r2SCAN + a Boltzmann size-effect model gives AlB2-type TaB2 (J ∥ [-12-10] on (10-11), single crystal, Fuchs-Sondheimer-type diffuse surfaces with p = 0) (remark: not checked against measurements; its bulk resistivity comes from a calculation that missed its lab check) an electrical resistivity as a 5 nm thin film at 295 K of 17.6 μΩ-cm, an electrical resistivity as a 10 nm thin film at 295 K of 14.6 μΩ-cm and an electrical resistivity as a 20 nm thin film at 295 K of 13.1 μΩ-cm.